Computed values

Ge1 Pr1 Ti1 (space group P4/nmm, no. 129), +0.8% biaxial strain in the (100) plane by r2SCAN+SOC (remark: doubtful) → density of states within about 0.2 eV of the Fermi level 1.120 states/eV per atom